DFT results

Formula, Space group, Case, Functional, Mean distance to the nearest neighbour [Å], Distance between the film's outermost nuclei [Å], Shortest distance between two atoms [Å]
Pd3Sc2Y, P4/mmm, "(110)-oriented surface, t_film = 9.4 Å", r2SCAN, 2.749, 7.488, 2.679